Within RS-DDH, trigonal SnAlTe₃ (P-31m) (+1% isotropic strain within the (0001) plane) is found to have a calculated min. direct gap of 1.134 eV.